At the LDA level, a (110)-oriented surface of HfZrTi2N4 [P4mm, tetragonal] (8.8-Å-thick slab) shows a theoretical band gap of 0.0 eV. At the r2SCAN level, a (11-20)-oriented surface of NaYSSe [R3m, rhombohedral] (8.0-Å-thick slab) shows a theoretical smallest valence-to-conduction band gap at the same k-point of 2.642 eV. According to PBEsol, Ba2NbO4 [I4/mmm, tetragonal] has a cell volume per atom of 16 Å3/atom. At the r2SCAN+SOC level, Ta3W2Mo2 [P-1, triclinic] shows a theoretical band gap of 0.0 eV. At the HSE06 level, Te substituting for Cl (site 2 of 2) in Ag4Cl3Br [I-42m] (1 in 12) (remark: doubtful) shows a net μ_spin per cell of 1 Bohr magnetons. According to r2SCAN, a Ru_{Al}^0 center (next to 2 Co, 4 Rh and 2 Ru) in Ru2Rh3CoAl6 [I4/mmm, tetragonal] (periodic cell with 24 atoms) has a density of states N(E) averaged over approximately E_F ± 0.4 eV of 0.312 states/eV per atom, a spin polarization near E_F of 8.89 % and a largest local spin magnetic moment μ_spin of 1.524 Bohr magnetons. At the HSE06 level, a (10-10)-oriented surface of Ti3Cu4Ge2 [P-62m, hexagonal] (21.2-Å-thick slab) (remark: doubtful: it includes the strain energy of another functional's geometry) shows a surface formation energy of 2.1 J m⁻². According to HSE06, a (110) film of Cs2In2As2S (about 12 Å thick (on the ordered crystal's own axes), with Rb for the outermost Cs) has an ionisation energy of 3.9 eV. At the N12 level, MoGaO3 [C2/c, monoclinic] (remark: not the ground state) shows a net spin moment of 0.6 Bohr magnetons per atom. According to rev-vdW-DF2, a V_{Hf}^0 center in HfSbSe4 [C2/m, monoclinic] (periodic cell with 36 atoms) has a density of states N(E) averaged over approximately E_F ± 0.4 eV of 0.549 states/eV per atom. According to HSE06, TiSi4C5 [Cm, monoclinic] has a theoretical maximum bandgap in the neighbourhood of the Fermi energy of 2.252 eV and a theoretical HOMO-LUMO energy gap ΔE_HL of 2.252 eV. At the PBE0 level, a neutral H vacancy (site 2 of 3) in CsB3H8 [Cmcm] (72-atom cell) shows a theoretical HOMO-LUMO energy gap ΔE_HL of 3.133 eV, a net μ_spin per cell of 1 Bohr magnetons and a largest local spin magnetic moment μ_spin of 0.100 Bohr magnetons. According to MACE-MPA-0 (machine-learned potential), Mg2Ag3PdAl4 [P1, triclinic] (remark: doubtful) has a cell volume per atom of 17 Å3/atom. At the r2SCAN level, Ba2Ta2O7 [Cmcm, orthorhombic] shows a lattice parameter along the a axis of 4.040 Å, a b of 27.44 Å and a lattice parameter c of 5.880 Å. According to r2SCAN+D3(BJ)-ATM, a (010)-oriented surface of Ca2PtAu [Amm2, orthorhombic] (7.8-Å-thick slab) has a density of states N(E) averaged over approximately E_F ± 0.2 eV of 0.359 states/eV per atom. According to r2SCAN+D3(BJ)+SOC, Se substituting for P in Cu2PS4 [I-42m] (1 in 8) has a density of states N(E) averaged over approximately E_F ± 0.4 eV of 0.683 states/eV per atom. At the HSE06 level, a (11-20)-oriented surface of SnTe2 [P-3m1, trigonal] (10.7-Å-thick slab) shows a theoretical band gap of 0.0 eV. According to r2SCAN+rVV10, P substituting for O (site 1 of 2) in CdBi2PbO6 [R3] (1 in 24) has a net μ_spin per cell of 1 Bohr magnetons and a largest local spin magnetic moment μ_spin of 0.309 Bohr magnetons. According to WC, Ti2TaRu3 [Cmmm, orthorhombic] has a density of states N(E) averaged over approximately E_F ± 0.2 eV of 0.676 states/eV per atom. According to r2SCAN, a (001)-oriented surface of Ti5Nb2 [C2/c, monoclinic] (8.0-Å-thick slab) has a mean nearest-neighbor separation of 2.648 Å, a vertical distance between the film's topmost and bottommost nuclei of 7.598 Å and a shortest interatomic contact of 2.551 Å. At the r2SCAN level, Sc4CuAg3O8 [R-3m] shows a formation energy per atom of -2.5 eV/atom. At the r2SCAN level, a Sr_{Np} center in NpAl2 [Fd-3m, cubic] (25% Sr-doped) shows a density of states N(E) averaged over approximately E_F ± 0.4 eV of 0.644 states/eV per atom, a spin polarization near E_F of 31.55 %, a net μ_spin per cell of 13.32 Bohr magnetons and a largest local spin magnetic moment μ_spin of 4.053 Bohr magnetons. According to PBEsol, Sr2PdAg [P21/m] has a density of states N(E) averaged over approximately E_F ± 0.4 eV of 0.475 states/eV per atom. According to optB86b-vdW, a (100)-oriented surface of SrPdAl3 [I4mm, tetragonal] (10.8-Å-thick slab) (remark: doubtful: it includes the strain energy of another functional's geometry) has a surface formation energy of 1.2 J m⁻².